Calculated properties

crystal & space group & system & method & remark & result \\
\hline
amorphous In-Ga-Zn oxide (In:Ga:Zn = 3:2:1) & - & O atom (bonded to 3 In and 1 Ga; 2.98 Å from the defect) at an O vacancy holding one H (charge -1; as H on metal; the missing O was bonded to 2 In and 1 Ga; nearest metals In at 1.9 Å, In at 2.1 Å, Ga at 2.4 Å, Ga at 3.3 Å and Ga at 3.4 Å) & LAK on r²SCAN geometries & such values missed their lab check; a learned potential made the glass; it may ionize in a larger cell; metals trap two of the electrons, and in HSE06 such forms are almost never as stable as charge +1 & ¹⁷O quadrupole coupling constant (C_Q) 3.07 MHz \\
IrO$_2$ & No. 136 & Pd interstitial migration & RPBE on r²SCAN geometries & not checked against measurements & migration barrier E$_m$ (∥ [001]) 0.16 eV; 3D migration barrier 1.69 eV; dissolution energy of Pd at the rate-limiting saddle point (reference: bulk palladium) 5.42 eV \\
4H-SiC & - & defect pair of a C-on-Si antisite and Mg substituting for Si, both defects at cubic (k) sites of the Si sublattice, net magnetic moment 1 μB when the charge is -1 and 0 μB when it is -2 & HSE & - & generalized coordinate change ΔQ, charge states -1/-2 0.78 amu^½ Å; largest atomic displacement between the -1 and -2 charge states 0.07 Å \\
a-In-Zn-O (cation ratio In:Zn = 1:1) & - & O atom (bonded to 1 In and 3 Zn; 2.57 Å from the defect) at an O vacancy with one H 2.3 Å away (charge -1; as H on metal; the missing O was bonded to 1 In and 3 Zn; the metals nearest to the vacant site are In at 1.5 Å, Zn at 1.7 Å, Zn at 1.9 Å, Zn at 2.4 Å and Zn at 3.4 Å) & r²SCAN & not checked against measurements; a learned potential made the glass; it may ionize in a larger cell; metals trap two of the electrons, and in HSE06 such forms are almost never as stable as charge +1; without the cell's charged background, about 0.2 eV higher per unit of positive charge; with the core hole its sign may differ & initial-state O 1s core-level binding energy shift relative to the O average in the defect-free film -0.07 eV; change in the atom's initial-state O 1s binding energy on introducing the defect 0.32 eV \\
gaseous V(SiH3)Cl3 & - & name: trichloro(silyl)vanadium & G0W0@ωB97X-D3(BJ)//ωB97X-D3(BJ) & not checked against measurements & binding energy of occupied level 19, counted from the highest, with levels of like energy grouped 25.3 eV \\
a-In-Ga-O (cation ratio In:Ga = 1:1) & - & Ga atom (bonded to 4 O; 3.65 Å from the defect) at interstitial H (charge +1; as a hydroxyl; nearest metals Ga at 2.5 Å, In at 2.6 Å, Ga at 2.6 Å, Ga at 2.7 Å and In at 2.8 Å) & HSE06 on r²SCAN geometries & such values missed their lab check; a learned potential made the glass; includes a lasting rearrangement of the glass & ⁷¹Ga quadrupolar coupling constant C_Q -8.7 MHz \\
reaction N2H4* → 2 NH2* on Ru(10-15) precovered with 2.4 Me-amd per nm² & - & 1.69 nm² cell, Me-amd: N,N'-dimethylacetamidinate & harmonic transition-state theory on r²SCAN+rVV10//rev-vdW-DF2 & the same calculation in rev-vdW-DF2 missed its lab check on clean surfaces' barriers & log10 of the forward rate constant in s⁻¹ at 200 °C 9.3; log10 of the forward rate constant in s⁻¹ at 300 °C 10.0; log10 of the forward rate constant in s⁻¹ at 400 °C 10.5; log10 of the backward rate constant in site⁻¹ s⁻¹ at 300 °C and unit coverages -11.3 \\
SiHCl$_3$* → SiCl$_3$* + H* step on IrSi(011) with Si termination, axes b < a < c, and 5.1 F per nm² preadsorbed & - & in-plane cell area 1.57 nm² & r²SCAN+rVV10//rev-vdW-DF2 & the same calculation in rev-vdW-DF2 missed its lab check on clean surfaces' barriers & energy barrier for the surface reaction from the adsorbed initial state 0.35 eV; change in apparent activation energy relative to the clean surface, both measured from the gas phase 0.29 eV \\